| compound | symmetry | case | theory | remark | result |
|---|---|---|---|---|---|
| (110)-oriented Pt3Ni5 surface | P4/mmm | 3.8 Å thick film | HSE | - | spin polarisation of the electronic states near the Fermi level -20.21 %; largest on-site spin moment 1.317 μB |
| CeCr2CSi2 | P4/mmm | neutral C_{i}, supercell size: 24 atoms | r²SCAN | - | spin polarisation of the electronic states near the Fermi level 12.00 %; total magnetic moment per cell 11.03 μB; largest on-site spin moment 1.542 μB |
| (10-11)-oriented Co2Al3 surface | R-3m | 4.7 Å thick film | r2SCAN+rVV10 | doubtful | spin polarisation of the electronic states near the Fermi level 0.12 % |
| CuIn5 | I4/mcm | Fe_{Cu}, 1 in every 4 substituted | GGA-PBEsol | - | spin polarisation of the electronic states near the Fermi level -16.46 %; total magnetic moment per cell 1.094 μB; largest on-site spin moment 1.528 μB |
| CaFe2Si2 | I4/mmm | (101) surface, 3.6 Å film | HSE12s | doubtful | spin polarisation of the electronic states near the Fermi level 91.62 % |
| (110)-oriented Pt3Ni surface | Pmmm | 4.4 Å thick film | r2SCAN+rVV10 | doubtful | spin polarisation of the electronic states near the Fermi level -28.70 % |
| TiCrC | P-62m | - | r²SCAN | - | spin polarisation of the electronic states near the Fermi level -48.11 %; largest on-site spin moment 1.452 μB |
| PrNi2Ge2 | I4/mmm | La_{Pr}, 1 in every 5 substituted | SOGGA | - | spin polarisation of the electronic states near the Fermi level 51.93 %; total magnetic moment per cell 8.05 μB; largest on-site spin moment 1.860 μB |
| Pt2Cu | - | (0001) film, about 13 Å thick, with Ni for the outermost Pt | LDA (VWN) | - | spin polarisation of the electronic states near the Fermi level -61.37 %; largest on-site spin moment 0.623 μB |
| Fe11Si5 | Pm-3m | Sb_{Si} (site 2 of 3), 1 in every 10 substituted | DFT-LDA | doubtful: the average over energy may be far from the value at the Fermi level itself, and can even change the other way | spin polarisation of the electronic states near the Fermi level 17.30 % |
| MnSe | R-3m | neutral v_{Mn} (7-fold site), supercell size: 24 atoms | MS1 | not the ground state | spin polarisation of the electronic states near the Fermi level 27.42 %; total magnetic moment per cell 49.85 μB; largest on-site spin moment 4.279 μB |
| (110)-oriented L21 MnPd2In surface | - | 8.9 Å thick film | r²SCAN | doubtful | spin polarisation of the electronic states near the Fermi level -15.06 % |
| (111)-oriented Co3Ni surface | Pm-3m | 10.0 Å thick film | GGA-PBEsol | doubtful | spin polarisation of the electronic states near the Fermi level -67.53 % |
| K2WCl4Br2 | I4/m | Mo substituting for W, 1 in 4 | r²SCAN | - | spin polarisation of the electronic states near the Fermi level 99.99 %; total magnetic moment per cell 8 μB; largest on-site spin moment 2.070 μB |
| Ba2CuAuO4 | P4/mmm | - | r²SCAN | - | spin polarisation of the electronic states near the Fermi level -33.83 %; largest on-site spin moment 0.175 μB |
| (110)-oriented Co2Pt2NiAl surface | P4mm | 3.8 Å thick film | HSE | doubtful | spin polarisation of the electronic states near the Fermi level -1.46 % |
| EuPt2Si2 | Fmmm | neutral Eu_{Pt}, supercell size: 30 atoms | GGA-PBEsol | - | spin polarisation of the electronic states near the Fermi level 9.09 %; total magnetic moment per cell 6.763 μB; largest on-site spin moment 6.662 μB |
| (11-20)-oriented CoAg3Cu2 surface | P3m1 | 4.1 Å thick film | BEEF-vdW | - | spin polarisation of the electronic states near the Fermi level -33.87 %; largest on-site spin moment 1.883 μB |
| HfCoPdIn | F-43m | - | TM | doubtful: the average over energy may be far from the value at the Fermi level itself, and can even change the other way | spin polarisation of the electronic states near the Fermi level -11.76 % |
| VSnPt2Se8 | C2/m | - | rVV10 | doubtful: differences from other cells or methods may come from unequal k-meshes, smearings or other settings | spin polarisation of the electronic states near the Fermi level 45.82 % |
| (110)-oriented VPd surface | Pnma | 9.8 Å thick film | r²SCAN | doubtful | spin polarisation of the electronic states near the Fermi level 23.08 %; largest on-site spin moment 2.369 μB |
| (100)-oriented EuAu2Ge2 surface | I4/mmm | 8.8 Å thick film | GGA-PBEsol | - | spin polarisation of the electronic states near the Fermi level 66.35 %; largest on-site spin moment 6.852 μB |
| SrIrCoO6 | P312 | neutral O interstitial, 27-atom cell | r²SCAN | doubtful: the cell isn't fully relaxed | spin polarisation of the electronic states near the Fermi level 29.34 % |
| LaCoBC | P4/nmm | (001) surface, 7.7 Å film | GGA-PBEsol | doubtful | spin polarisation of the electronic states near the Fermi level -22.52 % |